Computed values

| crystal | space group | system | method | remark | result |
|---|---|---|---|---|---|
| elementary step H2O(ad) → OH(ad) + H(ad) on acac-modified Ru(10-15) (ligand density 1.8 nm⁻²) | - | 1.69 nm² cell, acac: acetylacetonate | harmonic transition-state theory on rev-vdW-DF2 | this method missed its lab check on clean surfaces' barriers | log10 of the reverse rate constant in s⁻¹ at 300 °C, per site at unit coverages 0.0 |
| hydroxylated m-HfO2(-111) slab with 2.3 singly coordinated and 2.3 bridge-bonded OH groups per nm² of surface | - | Hf atom (bonded to 12 C) of intact adsorbed HfCp2Me2, surface concentration Γ = 0.76 nm⁻² | PBEsol ΔSCF on r2SCAN+rVV10 geometries | its lab check passed, but had no case like this; its calibration, in a metal, may not carry over; less sure for a transition metal in a compound | Hf 4f7/2 BE (vs. E_vac of the adsorbate-free surface, one-point calibration to experiment) 20.77 eV |
| AlNi | Pm-3m | randomly distributed Cu_Ni substitutional defects, concentration 12% on the nickel sublattice, 6.1 per 100 sites overall | LDA on PBEsol geometries | - | Fermi-level DOS per atom 0.36 states/(eV atom) |
| TiN(111) capped by a complete NH layer occupying the next N layer's sites | - | reaction N-TiF3* + NH3 → N-TiF2(NH2)* + HF (co-reactant's ligand exchange; following N-H* + TiF4 → N-TiF3* + HF; the grafted Ti is bonded to one N of the surface), A = 0.93 nm² per surface cell | r2SCAN+rVV10 | - | d_Ti-N (new bond, final state) 1.91 angstrom |
| transition-state structure for F diffusing into NiSi2(111) (Si termination) | - | F coverage 5.9 nm⁻² (3 per cell), least strongly bound atom between its lowest-energy surface and subsurface (depth ≤ 2.58 Å) sites, others stay on the surface | rev-vdW-DF2 | a whole plane shifted sideways, so it may depend on the slab's size; the saddle leads to a state with another adatom moved | greatest distance moved by a host atom under the combined influence of the cell's F atoms 0.95 angstrom; energy cost of the host-lattice distortion caused by all F atoms in the cell together 1.86 eV |
| Ta5N6 | P6_3/mcm | Na diffusing interstitially | r2SCAN | - | net Bader charge of the Na atom in the transition state 0.82 e; Na magnetic moment at the saddle point 0 μ_B; transition-state relaxation volume 13.6 Å3; closest Na-N contact in the saddle-point configuration 2.16 angstrom; closest Na-Ta contact in the saddle-point configuration 2.74 angstrom |
| unpassivated germanium (100) in the p(2×2) tilted-dimer structure | - | C atom (bonded to 3 H and C; one of 4 alike) of intact adsorbed Si(OEt)4, surface concentration Γ = 0.78 nm⁻² | r2SCAN on r2SCAN+rVV10 geometries | - | ground-state Bader charge of C -0.03 e; Bader charge on C in the core-hole state, including the charge of the hole -1.14 e; core-hole-induced increase in the adsorbate's Bader electron count (overestimates CT) 0.10; range (max − min) of C 1s shifts over like atoms in the initial-state approximation 0.18 eV |
| Ir(C2H4)2(acac) adsorbed on Ir(211) precovered with 1.6 acac per nm² | - | 1.82 nm² cell, acac: acetylacetonate | optB88-vdW//rev-vdW-DF2 | the same calculation in rev-vdW-DF2 missed its lab check on clean surfaces; the layer has a lower arrangement that the search missed; the search may have missed a lower arrangement of the layer | surface binding energy of the adsorbate, Eb (negative if bound) -2.60 eV |
| one germanium atom adsorbed on the bare (001) face of β-phase Mo2N | - | - | rev-vdW-DF2 | the same calculation in r2SCAN+rVV10 missed its lab check on barriers | adatom migration barrier for hopping in the most favorable direction 1.242 eV |
| HfO2/Si(001) interface | - | Si atom (bonded to 1 P at 2.20 Å and 3 Si at 2.37 to 2.42 Å; bonded to the added P; 1.6 Å into the Si from the interface) at a Si dangling bond (backed by two Si and one O) with P in place of the Si (charge -2; 0.4 Å into the Si from the interface) in a stack | HSE06 | one small model of the interface; includes a wider rearrangement of the stack | IAO partial charge on Si in the ground state 0.07 e |
| cubic InP | F-43m | substitutional Cr on the In site, charge state 0, 3 unpaired spins | r2SCAN | rough, as its electronic state depends on the k-points | off-center displacement of Cr 0.06 angstrom |
| reaction CuH* + H* → Cu* + H2* on Al/Cu-terminated η2-CuAl(001) (axes b < c < a) | - | - | r2SCAN+rVV10//rev-vdW-DF2 | this method puts whole depositions too far uphill | ΔE_rxn (species adsorbed separately) 1.08 eV |